According to PET-OMat, TiFeCo$_2$ (#225) (temperature: 1200) has a mean linear thermal expansion from 300 K to 1200 K in dynamics under a universal potential of 9.4 10⁻⁶/K and a largest less least expansion among the cell's axes, from 300 K to 1200 K, in dynamics under a universal potential of 0.0 10⁻⁶/K.

According to PET-MAD, Ba$_3$Ga$_2$Al$_2$O$_9$ (#5) (temperature: 1200) has a mean linear thermal expansion from 300 K to 1200 K in dynamics under a universal potential of 8.7 10⁻⁶/K and a largest less least expansion among the cell's axes, from 300 K to 1200 K, in dynamics under a universal potential of 10.8 10⁻⁶/K.

At the PET-MAD level, TiSi$_5$O$_{12}$ (#1) (temperature: 1200) shows a mean linear thermal expansion from 300 K to 1200 K in dynamics under a universal potential of 4.8 10⁻⁶/K.

According to PET-OMat, by classical dynamics, Cu$_4$NiO$_5$ (#59) (temperature: 1200) has a mean linear thermal expansion from 300 K to 1200 K in dynamics under a universal potential of 12.2 10⁻⁶/K.

According to PET-MAD, TaO(AsO4) (Cmc21) (temperature: 1200) has a mean linear thermal expansion from 300 K to 1200 K in dynamics under a universal potential of 3.7 10⁻⁶/K.

At the PET-MAD level, half-Heusler MgCuSn (temperature: 1200) shows a mean linear thermal expansion from 300 K to 1200 K in dynamics under a universal potential of 19.8 10⁻⁶/K and a largest less least expansion among the cell's axes, from 300 K to 1200 K, in dynamics under a universal potential of 0.0 10⁻⁶/K.

According to PET-MAD, LiSi$_2$BO$_6$ (#5) (temperature: 1200) has a mean linear thermal expansion from 300 K to 1200 K in dynamics under a universal potential of 9.5 10⁻⁶/K.

According to PET-OMat, U$_8$C$_7$As$_4$ (#10) (temperature: 1200) has a mean linear thermal expansion from 300 K to 1200 K in dynamics under a universal potential of 9.9 10⁻⁶/K and a largest less least expansion among the cell's axes, from 300 K to 1200 K, in dynamics under a universal potential of 2.2 10⁻⁶/K.

At the PET-OMat level, PdPtF6 (R-3) (temperature: 1200) shows a mean linear thermal expansion from 300 K to 1200 K in dynamics under a universal potential of 68.4 10⁻⁶/K.

According to PET-MAD, Sc2Pt2In (P4/mbm) (temperature: 1200) has a mean linear thermal expansion from 300 K to 1200 K in dynamics under a universal potential of 14.6 10⁻⁶/K and a largest less least expansion among the cell's axes, from 300 K to 1200 K, in dynamics under a universal potential of 26.0 10⁻⁶/K.

According to PET-MAD, KRh$_2$GeP (#62) (temperature: 1200) has a mean linear thermal expansion from 300 K to 1200 K in dynamics under a universal potential of 21.3 10⁻⁶/K and a largest less least expansion among the cell's axes, from 300 K to 1200 K, in dynamics under a universal potential of 37.1 10⁻⁶/K.

According to PET-MAD, LiGaSi2O6 (Ibam) (temperature: 1200) has a mean linear thermal expansion from 300 K to 1200 K in dynamics under a universal potential of 2.8 10⁻⁶/K and a largest less least expansion among the cell's axes, from 300 K to 1200 K, in dynamics under a universal potential of 4.7 10⁻⁶/K.

According to PET-OMat, Dy$_2$ScS$_3$ (#139) (temperature: 1200) has a mean linear thermal expansion from 300 K to 1200 K in dynamics under a universal potential of 15.8 10⁻⁶/K and a largest less least expansion among the cell's axes, from 300 K to 1200 K, in dynamics under a universal potential of 1.5 10⁻⁶/K.

According to PET-OMat, by classical dynamics, ThVO$_4$ (#141) (temperature: 1200) has a mean linear thermal expansion from 300 K to 1200 K in dynamics under a universal potential of 5.2 10⁻⁶/K.

According to PET-MAD, by classical dynamics, La2InSn2 (P4/mbm) (temperature: 1200) has a mean linear thermal expansion from 300 K to 1200 K in dynamics under a universal potential of 16.1 10⁻⁶/K.

According to PET-MAD, MoOs$_5$Si$_4$ (#123) (temperature: 1200) has a mean linear thermal expansion from 300 K to 1200 K in dynamics under a universal potential of 8.4 10⁻⁶/K and a largest less least expansion among the cell's axes, from 300 K to 1200 K, in dynamics under a universal potential of 0.0 10⁻⁶/K.